Computed values

Sn2Sb2Se5 [Cm, No. 8]
functional: GGA-PBEsol
minimum distance from Se to its nearest neighbors: 2.735 Å
maximum first-shell bond length around selenium: 3.109 Å

HfTaS2Se2 [Pm]
functional: PBE+D3(BJ)
minimum distance from Se to its nearest neighbors: 2.594 Å
maximum first-shell bond length around selenium: 2.660 Å